With PET-OMat-S (machine-learned potential), we obtain for InGa4N2As3 [R3m] a lowest ω_opt(Γ) (< 0 if imaginary) of 28.07 cm^-1.

Calculations on CrMn3 [Pm-3m] with MEAM (force field) yield a lowest ω_opt(Γ) (< 0 if imaginary) of 82.93 cm^-1.

Calculations on C16H20Te2 [P-1] with rVV10 yield a lowest ω_opt(Γ) (< 0 if imaginary) of 35.71 cm^-1.

With rVV10, we obtain for C10H20N6NiO8S2 [P-1] (under an applied pressure of 2 GPa) a lowest ω_opt(Γ) (< 0 if imaginary) of 76.05 cm^-1.